Computed values

NiFe2Cl8 (C2/m) | r2SCAN+U | net magnetic moment 0.00 μB/atom
IrRhCoMn (#123) | DFT-r2SCAN | largest atomic moment 3.53 μB | magnetisation 0.09 T | size of the spin polarisation at Fermi level 63 % | lead of parallel spins over the best other order -125.9 meV per magnetic atom
Cs2SiS3 (C2/m) | r2SCAN+rVV10 | formation energy -1.35 eV/atom
Cs2PtCl4 (P4/mmm) | DFT-HSE06 | calculated band gap 3.61 eV
SnRa2K4As4 (#9), species: O2, start: crystal | DFT-r2SCAN | energy given off on taking up O2 6.61 eV per molecule | mass that the first step takes up as O2 6.2 %
NiTiGe (#194) | DFT-r2SCAN | density 7.28 g/cm³ | cohesive energy 5.01 eV/atom | states at Fermi level 0.47 per eV per atom; vs measured: NiTiGe (NiTiSi type, Pnma): density 7.11 g/cm³ (293 K, X-ray density, X-ray diffraction)
gamma-SnCsBr3 | r2SCAN+rVV10 | energy to give off solid Br 1.33 eV per Br atom | mass that the first step gives off as Br 24.4 %
Li3SbS4 (#121) | DD-r2SCANH with spin-orbit coupling | calculated band gap 4.23 eV
Co2Ni3Li2O8 (#2) | r2SCAN+U | formation energy -1.34 eV/atom
AlMnB (#63), double counting: fixed, kelvin: 600 | PBEsol+DMFT at 600 K with a fixed double counting | magnetic ions' share of the states at the poorer edge of the gap by DMFT, taken as 0 if there is no gap or a wide band sets it 0.0 % | mean lasting moment of the Mn atoms by DMFT 1.1 μB
CsGeH3 (#11) | DFT-r2SCAN | volume 21.8 Å³/atom
CrVO3F (P1) | r2SCAN+U | largest atomic moment 2.39 μB | magnetisation 0.76 T | lead of parallel spins over the best other order 13 meV per magnetic atom